r2SCAN predicts that Na4Br3I in Pm-3m has a V/N of 28.3 Å³/atom.
HSE06 predicts that SnGe2SiSe8 in P-4, #81 has a calculated band-gap energy of 2.38 eV.
PBEsol predicts that Mg2Pt3Si in R-3m, #166 (on the lattice of Mg2Ni3Si) has a DOS within ~0.2 eV of EF of 0.252 states/eV per atom.
r2SCAN gives SrLa2ZrO6 in R3, #146 a static dielectric constant of 19.1.
PBEsol predicts that Na2GeBr4 in Cmmm, #65 has a θD from the mean sound velocity of 167.4 K.
r2SCAN gives awaruite (Ni3Fe) (-3% uniaxial strain along [110]) a density of 9.006 g/cm³, a nearest-neighbor distance averaged over all atoms of 2.410 Å, a shortest Fe–neighbor distance in the first coordination shell of 2.410 Å, a first-shell Fe bond distance (max.) of 2.487 Å and an average lateral strain of 0.802 %.
revTPSS gives SrAg3Si2 in P6/mmm, #191 a DOS within ~0.2 eV of EF of 0.479 states/eV per atom.
DD-r2SCANH gives KPbIrH6 in P3m1 a calculated band-gap energy of 3.38 eV.